Q: What does r²SCAN+rVV10//rev-vdW-DF2 give for SiH4* → SiH3* + H* on F-precovered, Si-terminated tetragonal MoSi2(112) (14.5 F/nm²) (1.24 nm² of surface per periodic cell) (remark: not checked against measurements; the surface itself rearranges; the layer rearranges into a higher form than its reference, and a lower one may exist; an adsorbed state may be short-lived; the layer has a lower arrangement that the search missed; may include a further rebuilding of the surface)?
A: The energy change of the surface reaction, each species adsorbed on its own is 0.05 eV.

Task: estimate the B2GP-PLYP-D3(BJ)//ωB97X-D3(BJ) result for the gas-phase dissociative electron attachment e⁻ + SnOBr → SnO⁻ + Br (remark: not checked against measurements).
Answer: thermochemical threshold Eth(0 K) 0.57 eV

Q: What does rev-vdW-DF2 give for a 4-layer stack of WSe2 in AbA BcB CaC AbA stacking (sites lettered from the bottom, anions in capitals, doped by two symmetric gates, carriers at 300 K, atoms held fixed) (remark: not checked against measurements; rough if the carriers fill a light pocket)?
A: The electron chemical potential referenced to the valence band maximum (VBM) at a hole density p2D = 3×10¹³ cm⁻² is -60 meV, the electron chemical potential referenced to the valence band maximum (VBM) at a hole density p2D = 1×10¹³ cm⁻² is -12 meV, the electron chemical potential referenced to the valence band maximum (VBM) at a hole density p2D = 0.3×10¹³ cm⁻² is 28 meV, the Fermi energy minus conduction-band-edge energy for a 2D electron concentration of 0.3×10¹³ cm⁻² is -66 meV, the Fermi energy minus conduction-band-edge energy for a 2D electron concentration of 1×10¹³ cm⁻² is -32 meV and the Fermi energy minus conduction-band-edge energy for a 2D electron concentration of 3×10¹³ cm⁻² is 3 meV.

Q: What does HSE give for a F-for-C substitution in 4H-SiC (4H phase, off-center F_C(h) in the -1 charge state) (remark: from a small supercell, whose images affect the defect strongly)?
A: The closest F···Si contact distance among Si atoms adjacent to F or to its site before relaxation is 1.64 Å, the F–Si stretching force constant for the nearest Si among the neighbors of F and of its initial site is 17.9 eV/Å², the interatomic distance from F to its 2nd nearest Si among the neighbours of F and of its original site is 2.33 Å, the k_stretch(F–Si) for the 2nd nearest Si neighbouring F or its starting site is -0.9 eV/Å², the F–Si distance for the 3rd nearest Si atom among the neighbors of F and of its initial site is 2.41 Å and the F–Si bond-stretching force constant (3rd closest Si atom among the neighbours of F and of its original site) is 0.6 eV/Å².

Task: estimate the r²SCAN-D4//ωB97X-D3(BJ) result for the MoF(NH2)⁺ + F + 2e⁻ channel in electron ionization of gaseous MoF2(NH2) (remark: not checked against measurements).
Answer: thermochemical threshold Eth(0 K) 13.16 eV

Task: estimate the scalar-relativistic ωB97M-V result for an isolated neutral Pt–Pt atom pair (most stable electronic state found, E = 0 for the dissociated atoms) (remark: not checked against measurements; lacks spin-orbit coupling, which matters here).
Answer: potential energy of interaction with the atoms 1.2 Å apart 127.3 eV, potential energy of interaction with the atoms 1.3 Å apart 80.75 eV, potential energy of interaction with the atoms 1.4 Å apart 49.95 eV, potential energy of interaction with the atoms 1.5 Å apart 30.32 eV, potential energy of interaction with the atoms 1.6 Å apart 17.78 eV and potential energy of interaction with the atoms 1.8 Å apart 4.564 eV

Task: estimate the vdW-DF2 result for SiH3(OH) on unpassivated, bare Cu(111) (coverage 1.14 per nm², reacted: split into SiOH3 (on Cu) and H (on Cu), 1 Si-H bond opened) (remark: the same calculation in r2SCAN+rVV10 missed its lab check; other products may be lower).
Answer: ΔE_ads, reactive, from the gas phase (exothermic < 0) 0.19 eV

Task: estimate the rev-vdW-DF2 result for the reaction Ir(EtCp)* + O* → Ir(cyclo[C(CHCH3)CHCHCHCH])* + OH* on Ir(211) (remark: this method puts whole depositions too far uphill).
Answer: energy change of the surface reaction, each species adsorbed on its own -0.61 eV

Task: estimate the ωB97M-V//r²SCAN+rVV10 result for W(CO)6 adsorbed on non-crystalline SiO2 after drying, with strained, exposed Si atoms and 1.4 free OH per square nanometre (molecularly adsorbed at 0.69 per nm²) (remark: the same calculation in r2SCAN+rVV10 missed its lab check; one small patch, and a learned potential made the glass; the surface is metastable, as it has a lower form).
Answer: ΔE_ads (negative means binding) -0.72 eV

Q: What does transition-state theory on optB88-vdW//r²SCAN+rVV10 give for the reaction N-H* + HfCp(NMe2)3 → N-Hf(C5H5)(NMe2)2* + HNMe2 (HfCp(NMe2)3 = (cyclopentadienyl)tris(dimethylamido)hafnium) at a full inhibitor layer of butanoic acid (bound by nPrCOOH + NH2* → C4H7O2* + NH3; 4.3 per nm²) on amorphous Si3N4, surface groups: 4.3 NH2/nm² + 4.3 NH/nm² (at a gas pressure of 10 Pa, in a 1.16 nm² simulation cell) (remark: not checked against measurements; from a constrained structure, not a true saddle; its edge-sharing tetrahedra may be unusually reactive; one patch of a glass that a learned potential made; the slab has a lower form; with estimated vibrations)?
A: The Arrhenius activation energy referenced to the adsorbed state at 250 °C is 5.82 eV, the log10 of the forward rate constant from the adsorbed state (s⁻¹) at 250 °C is -45.0 and the lg of the reactive collision probability at the surface at 250 °C is -54.0.

Task: estimate the HSE06 on r²SCAN+rVV10 geometries result for the polar Pca2₁ phase of Hf0.5Zr0.5O2 with 6.25 cat.% Y and compensating vacancies on 1.56% of O sites ((111) epitaxial film, biaxial strain of 0%, alloy modelled by one Hf15Zr15Y2O63 SQS, spatially uniform switching where the spacer layers turn polar and the polar layers turn into spacers).
Answer: calculated band gap (at the transition state) 5.22 eV

Task: estimate the r²SCAN on HSE06 geometries result for an As-for-O substitution in zincite (ZnO) (charge 0, spin 1/2, about Cs symmetry, nucleus: O with 4 Zn at 1.96 to 1.98 Å, 3.32 Å from the atom with the most spin, mean of 2 alike) (remark: in a test radical the isotropic part was over 25% off the all-electron value).
Answer: isotropic hyperfine interaction with the oxygen-17 nucleus -13.1 MHz and A_dip(¹⁷O) (A∥ = A_iso + 2A_dip) -5.23 MHz